First-principles data

1. HfZrTiS₆ (P3m1, trigonal), Sb_S (site 6 of 6), 1 in every 24 substituted: optB88-vdW (remark: doubtful: the moment doesn't fit the electron count, so bands are partly filled on this k-mesh) calculated HOMO-LUMO energy gap ΔEHL 0.000 eV
2. ZrNi₄P₂ (P4₂/mnm, tetragonal), neutral V_Ni, supercell size: 28 atoms, reference: pure elements: PBEsol ΔEf 1.32 eV
3. ordered K$_{0.5}$Na$_{0.5}$SrCl$_{3}$ (R3), rubidium atom occupying a potassium lattice site, substitution level 1/4: RS-DDH calculated width of the largest electronic gap close to EF 8.635 eV, calculated HOMO-LUMO energy gap ΔEHL 8.635 eV
4. orthorhombic CuGeO₃, Nb_Ge, 1 in every 6 substituted: r2SCAN+rVV10 (remark: not the ground state) largest on-site spin moment 0.646 μB
5. (100)-oriented BaRuIrGe₂ surface (I4̄m2, tetragonal), t_film = 8.5 Å: r2SCAN+SOC (remark: doubtful: it includes the strain energy of another functional's geometry) surface energy 1.39 J/m^2
6. LaRhP (I4₁md, tetragonal), Sb_P, 1 in every 10 substituted: r2SCAN-L (remark: doubtful: it includes the strain energy of another functional's geometry) substitution energy E_sub 1.05 eV
7. Y3SnTe2 (C2/c), P substituting for Te (site 2 of 2), 1 in 12: GAM density of states within about 0.4 eV of the Fermi energy 0.319 states/eV per atom
8. (101)-oriented Ba₅Mg₄Ga surface (P4/mmm, tetragonal), t_film = 8.1 Å: HSE06 (remark: doubtful: it includes the strain energy of another functional's geometry) surface energy 0.44 J/m^2
9. (001)-oriented VPd surface (P4/nmm, tetragonal), t_film = 11.9 Å: HSE06 calculated band gap Eg 0.00 eV
10. α-cristobalite GeO2 (P41212), (001) surface, 7.2 Å film: r2SCAN ionization potential (IP) 8.33 eV
11. Ta₂Mo₃ (I4/mmm, tetragonal): r2SCAN density of states within about 0.4 eV of the Fermi energy 0.542 states/eV per atom
12. (112̄0)-oriented Na₂SrO₂ surface (P3̄m1, trigonal), t_film = 9.4 Å: HISS+SOC (remark: doubtful: it includes the strain energy of another functional's geometry) surface energy 0.95 J/m^2